lead orthogermanate (Pb₂GeO₄) in Pmc2₁, orthorhombic was studied in r2SCAN, where its cell volume per atom equals 17 Å3/atom. Within EAM (force field), W₂Co in I4/mcm, tetragonal is found to have a cell volume per atom of 14 Å3/atom. CsTiTe2 in C2/c was studied in PBE0, where its cell volume per atom equals 43 Å3/atom. Within r2SCAN, TiMn₂Sb in Fm-3m, cubic (remark: doubtful) is found to have a cell volume per atom of 16 Å3/atom.